Computed values

Within r2SCAN on HSE06 geometries, C on O's site next to N on O's site in α-Al2O3 [R-3c] (charge +2, spin 1/2, about C1 symmetry, nucleus: Al with 5 O at 1.84 to 1.99 Å and 1 C at 2.15 Å, 2.15 Å from the atom with the most spin) (remark: the isotropic part lacks core polarization) is found to have an isotropic ²⁷Al hyperfine coupling a of 28.7 MHz and an axial ²⁷Al hyperfine coupling b (A∥ = a + 2b) of 6.16 MHz. Within PBEsol on HSE06 geometries, Al-site P in wurtzite AlN [P6₃mc] (charge +1, spin 1/2, about Cs symmetry, nucleus: Al with 4 N at 1.87 to 1.93 Å, 3.18 Å from the atom with the most spin) (remark: this charge is never the stable one; the isotropic part lacks core polarization) is found to have an isotropic ²⁷Al hyperfine coupling a of 82.0 MHz and an axial ²⁷Al hyperfine coupling b (A∥ = a + 2b) of 3.91 MHz.